CoNi2Al4 in R-3m, #166, (0001) surface plane, 6.5 Å thick film / MACE-MPA-0 (machine-learned potential) / surface energy: 1.59 J/m2
Ti8ZnSb2 in C2/m / PET-MAD-S 1.6 (machine-learned potential) / lowest optical phonon at the zone centre (negative if imaginary): 75.83 cm⁻¹